Computed values

Calculations on the aqueous conversion of [Co(SO4)2(H2O)4]⁻ (octahedral, singlet, ligand bound by 2 sulfuryl O) to [Co(SO4)2(H2O)4]⁻ (octahedral, quintet, ligand bound by 2 sulfuryl O) (ligand, in any protonation state: sulfate) with LC-ωPBE-D3(BJ)/SMD//B3LYP-D4 with no outer waters (remark: not checked against measurements) yield a standard Gibbs energy change at 25 °C of 38.6 kJ mol⁻¹.
With r2SCAN on HSE06 geometries, we obtain for a defect pair of W substituting for Hf and Zr substituting for Hf in m-hafnium oxide (charge +1, spin 1/2, about C1 symmetry, nucleus: O with 1 W at 2.09 Å and 3 Hf at 2.19 to 2.31 Å, 2.09 Å from the atom with the most spin) (remark: in a test radical the isotropic part was over 25% off the all-electron value) a ¹⁷O isotropic hyperfine coupling constant of -4.33 MHz and a ¹⁷O dipolar hyperfine coupling T (A∥ = a_iso + 2T) of -5.75 MHz.
With rev-vdW-DF2, we obtain for an ordered monolayer of the thiol C12H10S (R-SH → RS* + ½ H2, R = biphenyl-4-yl) on bare Ni(111) (3.85 molecules per nm², 2 per cell) (remark: this kind of calculation missed its lab check) a monolayer thickness d between the uppermost atoms of the uncoated substrate and of the molecules, neglecting H of 8.7 Å.
Calculations on the reaction Y(CO)* + 3 F* → Y vacancy + YF3(CO)(g) at a top Y atom (originally bonded to 8 F) on (010) YF3 surface (A = 1.66 nm² per surface cell) with ωB97M-V//r2SCAN+rVV10 (remark: not checked against measurements) yield a desorption energy of the etching product of 6.58 eV.
With r2SCAN+rVV10 + harmonic transition-state theory on rescaled rev-vdW-DF2 geometries and vibrations, we obtain for outward diffusion of N at the stepped Ru(10-15) surface (the most weakly bound atom of an adsorbed layer of 9.9 N atoms/nm² (10 per cell), with the others left on the surface, from its most stable site up to 2.15 Å deep to that on the surface) (remark: not checked against measurements; rough, as the saddle is mainly a motion of other atoms; the saddle leads to a state with another adatom moved) a decimal logarithm of the rate constant k in reciprocal seconds at 200 °C of -3.7, a decimal logarithm of the rate constant k in reciprocal seconds at 300 °C of -0.7 and a decimal logarithm of the rate constant k in reciprocal seconds at 400 °C of 1.3.
With HSE06, we obtain for an O vacancy (V_O) near the interface in La-doped HfO2 on SiO2 on Si(001) (4.8 Å into the amorphous HfO2 from interface 2, the first interface of SiO2 with HfO2, total charge 0, reaction: the O vacancy + H2 → 2 H on its cations) (remark: one path at one site in one model; not checked against measurements) a reverse barrier of 2.37 eV.
Calculations on Sc on W's site in W2C (space group P-31m) with PBEsol on r2SCAN geometries (remark: not checked against measurements) yield a solution energy of Sc relative to bulk Sc and bulk W of -1.46 eV.
With r²SCAN, we obtain for an interstitial O2 molecule in amorphous In-Ga-Zn oxide (In:Ga:Zn = 1:4:1) (charge -1, as a superoxide ion, with O bonded to Ga at 2.17 Å, In at 2.32 Å, and O bonded to Ga at 2.29 Å) (remark: a learned potential made the glass) a d(O–O) of 1.310 Å, a maximum harmonic wavenumber ν̃_max of the defect atoms, host held fixed of 1221 cm⁻¹ and a ⟨q_Bader⟩ of those O atoms of -0.40 e.